Compound; Space group; Case; Functional; Result
Ag2 S2 Sn1 Te2 Zn1; Fmm2; conduction electrons; HSE06 + SOC; "Seebeck coefficient at 300 K (doping 1e+18 per cm³) -234 μV/K; Seebeck coefficient at 300 K (doping 1e+19 per cm³) -83 μV/K; Seebeck coefficient at 300 K (doping 1e+20 per cm³) -47 μV/K"
barium lead uranium oxide Ba2PbUO6; Fm-3m; valence-band holes; HSE06 + SOC; "Seebeck coefficient at 300 K (doping 1e+18 per cm³) 709 μV/K; Seebeck coefficient at 300 K (doping 1e+19 per cm³) 511 μV/K; Seebeck coefficient at 300 K (doping 1e+20 per cm³) 315 μV/K; Seebeck coefficient at 300 K (doping 1e+21 per cm³) 139 μV/K"
AgTaO(SeO3)2; Cmcm; electrons; r2SCAN + SOC; "Seebeck coefficient at 300 K (doping 1e+18 per cm³) -640 μV/K; Seebeck coefficient at 300 K (doping 1e+19 per cm³) -442 μV/K; Seebeck coefficient at 300 K (doping 1e+20 per cm³) -248 μV/K; Seebeck coefficient at 300 K (doping 1e+21 per cm³) -72 μV/K"
tantalum ruthenium boride Ta3Ru5B2; P4/mbm; valence-band holes; HSE06 + SOC; "Seebeck coefficient at 300 K (doping 1e+18 per cm³) -6 μV/K; Seebeck coefficient at 300 K (doping 1e+19 per cm³) -6 μV/K; Seebeck coefficient at 300 K (doping 1e+20 per cm³) -6 μV/K; Seebeck coefficient at 300 K (doping 1e+21 per cm³) -7 μV/K"
bismuth scandium oxide BiScO4; P2/c; valence-band holes; r2SCAN + SOC; "Seebeck coefficient at 300 K (doping 1e+18 per cm³) 728 μV/K; Seebeck coefficient at 300 K (doping 1e+19 per cm³) 530 μV/K; Seebeck coefficient at 300 K (doping 1e+20 per cm³) 334 μV/K; Seebeck coefficient at 300 K (doping 1e+21 per cm³) 156 μV/K"
Cl1 Er1 H2 O2; P2_1/m; valence-band holes; DFT-HSE06; "Seebeck coefficient at 300 K (doping 1e+18 per cm³) 589 μV/K; Seebeck coefficient at 300 K (doping 1e+19 per cm³) 392 μV/K; Seebeck coefficient at 300 K (doping 1e+20 per cm³) 205 μV/K; Seebeck coefficient at 300 K (doping 1e+21 per cm³) 70 μV/K"
Ca2Bi2O5; P21/c; holes; HSE06 + SOC; "Seebeck coefficient at 300 K (doping 1e+18 per cm³) 536 μV/K; Seebeck coefficient at 300 K (doping 1e+19 per cm³) 342 μV/K; Seebeck coefficient at 300 K (doping 1e+20 per cm³) 175 μV/K; Seebeck coefficient at 300 K (doping 1e+21 per cm³) 48 μV/K"
CdZnTe2; I-42d; holes; HSE06 + SOC; "Seebeck coefficient at 300 K (doping 1e+18 per cm³) 457 μV/K; Seebeck coefficient at 300 K (doping 1e+19 per cm³) 264 μV/K; Seebeck coefficient at 300 K (doping 1e+20 per cm³) 102 μV/K; Seebeck coefficient at 300 K (doping 1e+21 per cm³) 28 μV/K"